First-principles data

- Pb2HfZrO6 in Amm2, 2 + 2 superlattice: r²SCAN effective mass of electrons 0.35 m_e
- CsRbCu2SSe in Cm, m/n superlattice, m = 2, n = 2: r²SCAN effective mass of electrons 0.39 m_e
- ZrGeO4 in Cmmm: GGA-PBEsol effective mass of electrons 0.37 m_e
- Pb4SSeTe2 in R-3m: r²SCAN effective mass of electrons 0.15 m_e
- Ag2ScAlO4 in P2/m, 3 + 3 superlattice: HSE effective mass of electrons 0.54 m_e
- MgMnMo2O8 in P-1, m/n superlattice, m = 2, n = 2: SCAN+rVV10 (remark: not the ground state) effective mass of electrons 1.63 m_e
- CsHTe in P21/m: DFT-LDA effective mass of electrons 0.31 m_e
- rhombohedral KNbO3 in R3m: r²SCAN effective mass of electrons 0.79 m_e
- Ba4CuAuAs2 in P4/nmm, m/n superlattice, m = 2, n = 2: AM05 (remark: doubtful) effective mass of electrons 0.13 m_e
- MgZn3Hg2TeSSe4 in Cm, m/n superlattice, m = 2, n = 2: GGA-PBEsol effective mass of electrons 0.06 m_e
- PbSnTeSe in Cm: rev-vdW-DF2 effective mass of electrons 0.20 m_e
- BiSbNb2O8 in Cm, 1 + 1 superlattice: r²SCAN (remark: doubtful) effective mass of electrons 1.67 m_e
- Y2InGaC2O2 in P3m1, m/n superlattice, m = 1, n = 1: r²SCAN (remark: doubtful) effective mass of electrons 0.65 m_e
- Be4CoAl in F-43m: GGA-PBEsol effective mass of electrons 4.54 m_e
- chalcopyrite CdSiP2: GGA-PBEsol effective mass of electrons 0.34 m_e
- MgAs2 in I4122: SG4 effective mass of electrons 0.12 m_e